Within PBEsol+U+V (U and V by linear response), AlCu3LaO12Tc3 (R-3) (element: Tc) is found to have a band gap by PBEsol+U+V of 1.82 eV.